DFT results

tetragonal B₂GaRu₅Ta₂ (P4/mbm) by r²SCAN => Fermi-level DOS including spin-orbit effects 0.35 per eV per atom